Calculated properties

As4GeTe7 (space group P-3m1) by GW (G₀W₀@r2SCAN) => calculated band gap 0.47 eV
Cu6S8TaV (space group P-4m2) by GW (G₀W₀@r2SCAN) => calculated band gap 2.20 eV